[rev-vdW-DF2] subsurface interstitial O under the Si-terminated C49-TiSi2(021) surface, axes a < c < b, the most weakly bound atom of an adsorbed layer of 9.8 O atoms/nm² (8 per cell), with the others left on the surface, most stable site 2.37 to 4.73 Å deep (remark: the real surface would probably be partly covered by its own adatoms; the layer reconstructs the surface, and other reconstructions may be lower; a whole plane shifted sideways, so it may depend on the slab's size): lowest of the three vibrational frequencies of O (host atoms fixed) = 241 1/cm, O local vibrational mode (LVM) frequency, middle of three, host frozen = 426 1/cm, ν_max(O) (highest of 3 modes, fixed host) = 679 1/cm
[DFT-r2SCAN] amorphous indium zinc oxide with an atomic In:Zn ratio of 2:1, O atom (bonded to 4 In; 2.77 Å from the defect) at an O vacancy holding one H (charge +1; as H on metal; the missing O was bonded to 3 In and 1 Zn; nearest metals In at 2.1 Å, In at 2.2 Å, In at 2.5 Å, Zn at 2.7 Å and In at 3.6 Å) (remark: such values missed their lab check; a learned potential made the glass; includes a lasting rearrangement of the glass): ¹⁷O quadrupolar coupling constant C_Q = 2.20 MHz, EFG asymmetry parameter η = 0.41